Simulation summary

| formula | space group | system | theory | remark | result |
|---|---|---|---|---|---|
| HfTaAlC (hafnium tantalum aluminum carbide) | P-6m2 | - | DFT (r2SCAN) | - | density of states within about 0.2 eV of the Fermi energy 0.319 states/eV per atom |
| Au-Al compound Au2Al | Cmc2_1 | - | DFT (PBEsol) | - | density of states within about 0.2 eV of the Fermi energy 0.270 states/eV per atom; polarization-averaged intraband plasma energy 6.721 eV; bulk resistivity × MFP, directional mean 11.53 10⁻¹⁶ Ω m² |
| AgBSe2 | C2/m | - | r²SCAN+D3(BJ) | - | density of states within about 0.2 eV of the Fermi energy 0.285 states/eV per atom |
| TaRuCo | P63/mmc | +3% uniaxial strain along [0001] | v2-sregTM | - | density of states within about 0.2 eV of the Fermi energy 0.634 states/eV per atom |
| Pt-Ni-Cu-Ru compound Pt2Ni2CuRu3 | Fmmm | (001) biaxial strain, ε = +1% | hybrid DFT (HSE06) | - | density of states within about 0.2 eV of the Fermi energy 0.813 states/eV per atom; elastic strain energy 2.610 meV per atom; average of the two in-plane principal stresses (tension taken as positive) 3.137 GPa |
| TaW3B4 | Pmm2 | - | WC | - | density of states within about 0.2 eV of the Fermi energy 0.351 states/eV per atom |
| Hf2ZrN (hafnium zirconium nitride) | Immm | - | N12 | - | density of states within about 0.2 eV of the Fermi energy 0.659 states/eV per atom; average vF 3.134 10⁵ m/s |
| titanium ditelluride | R3m | - | MS0 | - | density of states within about 0.2 eV of the Fermi energy 0.400 states/eV per atom; average vF 2.343 10⁵ m/s |
| Pd4CuSi3 (palladium copper silicide) | P4/mmm | - | WC | - | density of states within about 0.2 eV of the Fermi energy 0.371 states/eV per atom |
| MgPd5As (magnesium palladium arsenide) | P4/mmm | - | hybrid DFT (HSE06) | - | density of states within about 0.2 eV of the Fermi energy 0.210 states/eV per atom; G_VRH 59.49 GPa; Young's modulus (Voigt–Reuss–Hill average) 157.1 GPa; C11 206.4 GPa; C12 123.3 GPa; C13 111.3 GPa |
| MoIr3 | P63/mmc | - | AM05 | - | density of states within about 0.2 eV of the Fermi energy 0.575 states/eV per atom |
| La2Cu2GeAl | P-6m2 | with the lattice vectors of La2Cu2GeSn | HSEsol | - | density of states within about 0.2 eV of the Fermi energy 0.620 states/eV per atom |
| Y6AlSn | P4/mmm | on the lattice of Sc6AlSn | optB88-vdW | - | density of states within about 0.2 eV of the Fermi energy 0.957 states/eV per atom |
| Sc2SnSe | R-3m | - | r²SCAN-L | doubtful: it relaxed to a cell whose proportions differ from the given one's by over 8% | density of states within about 0.2 eV of the Fermi energy 0.384 states/eV per atom; average vF 4.130 10⁵ m/s |
| La-Pt-In compound LaPtIn3 | I4mm | (001) biaxial strain, ε = +2% | optB88-vdW | - | density of states within about 0.2 eV of the Fermi energy 0.500 states/eV per atom; elastic strain energy 1.825 meV per atom; average of the two in-plane principal stresses (tension taken as positive) 0.156 GPa |
| Ti2GaN (titanium gallium nitride) | R-3m | P = 10 GPa | DFT (PBEsol) | - | density of states within about 0.2 eV of the Fermi energy 0.369 states/eV per atom; average vF 3.674 10⁵ m/s |
| Ba-Zn-Al compound Ba2ZnAl | R3m | - | DFT (r2SCAN) | - | density of states within about 0.2 eV of the Fermi energy 1.033 states/eV per atom; average vF 2.440 10⁵ m/s; polarization-averaged intraband plasma energy 2.537 eV; intraband plasma frequency ωp (E ∥ ab) 2.858 eV; bulk resistivity × MFP, directional mean 25.57 10⁻¹⁶ Ω m²; ρλ perpendicular to the c-axis 21.02 10⁻¹⁶ Ω m² |
| TiVZn4 | F-43m | - | DFT (r2SCAN) | not the ground state | density of states within about 0.2 eV of the Fermi energy 0.485 states/eV per atom; spin polarization P close to the Fermi level -52.96 %; largest atomic spin magnetic moment 2.654 Bohr magnetons |
| Cr-Tl compound Cr2Tl | I4/mmm | - | DFT (PBEsol) | - | density of states within about 0.2 eV of the Fermi energy 0.929 states/eV per atom; average vF 2.953 10⁵ m/s; G_VRH 70.54 GPa; Young's modulus (Voigt–Reuss–Hill average) 185.7 GPa; C11 292.4 GPa; C12 104.1 GPa |
| NbCr2C2 (niobium chromium carbide) | R-3m | +1.5% [1-100] uniaxial strain, lateral dimensions fixed | DFT (r2SCAN) | - | density of states within about 0.2 eV of the Fermi energy 0.931 states/eV per atom; elastic strain energy 3.385 meV per atom; longitudinal stress in uniaxial tension (+) or compression (−) 6.559 GPa |
| Y-Au-In compound YAu4In | Cmmm | - | r²SCAN+SOC | - | density of states within about 0.2 eV of the Fermi energy 0.336 states/eV per atom |
| Ca-Au-Cu compound Ca2AuCu3 | Cm | with the lattice vectors of Ca2AuZn3 | r²SCAN+SOC | - | density of states within about 0.2 eV of the Fermi energy 0.383 states/eV per atom |
| CdSnO2 (cadmium tin oxide) | I-42d | with the lattice vectors of CdZnO2 | OFR2 | - | density of states within about 0.2 eV of the Fermi energy 0.254 states/eV per atom |
| Mg-Pt-Sn compound Mg2PtSn | P4/mmm | - | vdW-DF3-opt2 | - | density of states within about 0.2 eV of the Fermi energy 0.392 states/eV per atom |